Within r²SCAN, TiSc$_{3}$P$_{4}$ (#65) is found to have a distance between the nearest titanium and phosphorus atoms of 2.55 Å and a distance between the nearest scandium and phosphorus atoms of 2.61 Å. Within r²SCAN, InCuNiSr (#160) is found to have an interband ε$_{2}$ at 0.5 eV of 25, an interband ε$_{2}$ at 0.75 eV of 12, an interband ε$_{2}$ at 1 eV of 13, an interband ε$_{2}$ at 1.25 eV of 10, an interband ε$_{2}$ at 1.5 eV of 8.4 and an interband ε$_{2}$ at 2 eV of 8.6. Mg3Ni2CuIn3 (P-62m) was studied in r²SCAN, where its product of resistivity and electron mean free path along the least favourable axis equals 17.0 ×10⁻¹⁶ Ω m². The 151Eu nuclear gamma resonance (NGR) spectrum of Co$_{3}$Eu$_{2}$O$_{8}$ (#12) was studied in r²SCAN, where its isomeric shift of Eu referred to EuF$_{3}$ equals -0.1 mm/s. Within r²SCAN, In$_{3}$Ni$_{2}$Zr$_{3}$ (#189) is found to have an unscreened Drude plasma energy of 2.89 eV, a lowest of the three principal unscreened plasma energies of 2.21 eV, a lowest volume plasmon energy E$_{p}$ of 14.36 eV, a solar energy absorption of an opaque layer of 44 %, a luminous transmittance T$_{lum}$ for a 10 nm thin film of 20 % and a hyperbolic spectral bandwidth Δ(ħω) of 0.00 eV. Within r²SCAN, SnAg$_{3}$Ba$_{2}$ (#69) is found to have an electric field gradient (EFG) V$_{zz}$ at tin nuclei of -9.77 ×10²¹ V/m² and a η$_{Q}$(Sn) of 0.48. Within r²SCAN, Al$_{5}$ZnLa$_{6}$ (#65) is found to have a calculated density of 5.18 g/cm³. SnHf$_{4}$C$_{2}$Sb (#187) was studied in r²SCAN, where its R(450 nm) equals 48 %, its R(550 nm) equals 45 %, its R(633 nm) equals 52 % and its R(650 nm) equals 53 %.